PET-OMat-S (machine-learned potential) gives the zirconium niobium silver antimonide ZrNbAg12Sb2 (I4/mmm) an elastic constant C44 of 37.92 GPa and an isotropic Poisson ratio (VRH) of 0.398.
MACE-MPA-0 (machine-learned potential) gives CaYPd5AsP (P4mm) an elastic constant C44 of 31.31 GPa, an isotropic Poisson ratio (VRH) of 0.371, a polycrystalline longitudinal sound velocity of 4.218 km/s, a polycrystalline transverse sound velocity of 1.913 km/s and a Debye temperature derived from elastic moduli of 247.0 K.
DFT-PBEsol predicts that calcium orthostannate (I4/mmm) (under 16 GPa) has an elastic constant C44 of 66.49 GPa, a polycrystalline transverse sound velocity of 4.096 km/s and a Debye temperature derived from elastic moduli of 589.3 K.
PET-OMat-S (machine-learned potential) gives Hf3PdCoCuAl3 (P-6) an elastic constant C44 of 98.86 GPa, an isotropic Poisson ratio (VRH) of 0.284, a polycrystalline longitudinal sound velocity of 4.842 km/s, a polycrystalline transverse sound velocity of 2.660 km/s and a Debye temperature derived from elastic moduli of 347.4 K.
PET-MAD-S 1.6 (machine-learned potential) gives the zirconium vanadium antimonide ZrVSb (I4/mmm) an elastic constant C44 of 25.01 GPa, an isotropic Poisson ratio (VRH) of 0.370, a polycrystalline longitudinal sound velocity of 4.557 km/s, a polycrystalline transverse sound velocity of 2.070 km/s and a Debye temperature derived from elastic moduli of 258.2 K.
PET-OMat-S (machine-learned potential) gives the Sc-Co-Zn compound Sc3CoZn2 (P4/mmm) an elastic constant C44 of 47.92 GPa, an isotropic Poisson ratio (VRH) of 0.304, a polycrystalline longitudinal sound velocity of 5.086 km/s, a polycrystalline transverse sound velocity of 2.701 km/s and a Debye temperature derived from elastic moduli of 345.5 K.
DFT-HSE06 gives the Fe-Ir compound FeIr3 (Pm-3m) (remark: not the ground state; doubtful) an elastic constant C44 of 287.9 GPa, an isotropic Poisson ratio (VRH) of 0.229, a polycrystalline longitudinal sound velocity of 5.826 km/s, a polycrystalline transverse sound velocity of 3.456 km/s and a Debye temperature derived from elastic moduli of 483.1 K.
PET-OMat-S (machine-learned potential) predicts that CrRu5Si4 (P4/mmm) (remark: not the ground state) has an elastic constant C44 of 97.50 GPa, an isotropic Poisson ratio (VRH) of 0.289, a polycrystalline longitudinal sound velocity of 6.704 km/s, a polycrystalline transverse sound velocity of 3.653 km/s and a Debye temperature derived from elastic moduli of 519.6 K.
PET-OMAD-S (machine-learned potential) gives Ga6AlAsSb6 (R3m) an elastic constant C44 of 24.27 GPa, an isotropic Poisson ratio (VRH) of 0.270, an empirically estimated Vickers hardness of 4.143 GPa, a polycrystalline longitudinal sound velocity of 4.034 km/s, a polycrystalline transverse sound velocity of 2.266 km/s and a Debye temperature derived from elastic moduli of 247.9 K.
PET-OMat-S (machine-learned potential) gives the Fe-Cu-Pd-Ru compound Fe6Cu3PdRu2 (P4/mmm) an elastic constant C44 of 114.2 GPa, an isotropic Poisson ratio (VRH) of 0.294, a polycrystalline longitudinal sound velocity of 5.287 km/s, a polycrystalline transverse sound velocity of 2.854 km/s and a Debye temperature derived from elastic moduli of 408.9 K.
PET-MAD-S 1.6 (machine-learned potential) predicts that the titanium antimonide Ti7Sb (I4/mmm) has an elastic constant C44 of 65.84 GPa and an isotropic Poisson ratio (VRH) of 0.341.
MACE-MPA-0 (machine-learned potential) gives the copper indium bismuth selenide CuIn2BiSe2 (I-4m2) an elastic constant C44 of 21.69 GPa, an isotropic Poisson ratio (VRH) of 0.355, a polycrystalline longitudinal sound velocity of 3.248 km/s, a polycrystalline transverse sound velocity of 1.540 km/s and a Debye temperature derived from elastic moduli of 166.6 K.
PET-OMat-S (machine-learned potential) gives the Ni-Au-Al compound Ni4AuAl3 (P4/mmm) an elastic constant C44 of 101.1 GPa, an isotropic Poisson ratio (VRH) of 0.340, a polycrystalline longitudinal sound velocity of 5.325 km/s, a polycrystalline transverse sound velocity of 2.623 km/s and a Debye temperature derived from elastic moduli of 377.2 K.
DFT-PBEsol gives K2FeSe2O6 (R-3m) an elastic constant C44 of 11.58 GPa, a maximum local spin moment of 3.484 μB, an isotropic Poisson ratio (VRH) of 0.320, a polycrystalline longitudinal sound velocity of 4.729 km/s, a polycrystalline transverse sound velocity of 2.435 km/s and a Debye temperature derived from elastic moduli of 330.2 K.
PET-OMat-S (machine-learned potential) gives the hafnium iron platinum silicide HfFePtSi2 (I-4m2) (lattice parameters set to HfFeNiSi2 values) an elastic constant C44 of 116.1 GPa, an isotropic Poisson ratio (VRH) of 0.328, a polycrystalline longitudinal sound velocity of 5.952 km/s, a polycrystalline transverse sound velocity of 3.013 km/s and a Debye temperature derived from elastic moduli of 422.4 K.
DFT-r2SCAN predicts that CoCu (P-3m1) has an elastic constant C44 of 10.13 GPa and a maximum local spin moment of 2.015 μB.